First-principles data

ordered In0.5Ga0.5P0.75As0.25 [Pmm2, no. 25] / HSE06@PBE / computed band gap 1.31 eV
Fe4Pd [R-3m, no. 166] / MACE-MPA-0 (machine-learned potential) / shear modulus (Hill average) 63.17 GPa / Young's modulus (Hill average) 167.7 GPa / elastic constant C11 273.9 GPa / elastic constant C12 126.4 GPa / elastic constant C13 94.71 GPa / elastic constant C33 275.4 GPa
ordered Nb0.5Ta0.5Co [P4/mmm, no. 123] / GGA-PBEsol (remark: doubtful) / density of states within about 0.2 eV of the Fermi level 1.012 states/eV per atom / spin polarisation near the Fermi level 3.81 %
MgCd2ZnS4 [Pm], -1.2% biaxial strain in the (001) plane / GGA-PBEsol / static permittivity 8.5